Computed values

r2SCAN+rVV10 predicts that tetragonal NaNdBiI (No. 123) has a magnetic moment per atom of 0.82 Bohr magnetons per atom.
BLYP gives orthorhombic TaTi2NbO8 (No. 47) a magnetic moment per atom of 0.09 Bohr magnetons per atom.
PBEsol+U gives orthorhombic Mg3FeF8 (No. 65) (+1.8% shear deformation between [010] and [100]) a magnetic moment per atom of 0.33 Bohr magnetons per atom.
PBE+U gives Mn2Ru2O7 (Fd-3m) a magnetic moment per atom of 0.67 Bohr magnetons per atom.
DFT (PBEsol) gives rhombohedral Li8VO6 (No. 148) (+2.25% (0001) biaxial strain) a magnetic moment per atom of 0.07 Bohr magnetons per atom.
DFT (PBE) predicts that trigonal MnZn4S5 (No. 156) (-2.4% (11-20) biaxial strain) has a magnetic moment per atom of 0.50 Bohr magnetons per atom.
optB88-vdW gives cubic BaLaFe2O6 (No. 225) ((111)-layered antiferromagnetic order) a magnetic moment per atom of 0.00 Bohr magnetons per atom.
DFT-LDA predicts that cubic TaWCo4 (No. 216) ((001)-layered antiferromagnetic order) has a magnetic moment per atom of 0.00 Bohr magnetons per atom.